DFT results

According to r2SCAN on HSE06 geometries, Se on As's site next to a vacancy of Ga in zinc-blende GaAs in F-43m (charge 0, spin 1, about Cs symmetry, nucleus: As with 4 Ga at 2.45 to 2.47 Å, 4.06 Å from the atom with the most spin, mean of 2 alike) (remark: the ground state is unsure) has an arsenic-75 quadrupolar coupling constant CQ of 9.91 MHz and a site spin magnetisation (Voronoi-cell integration) of 0.043 electrons.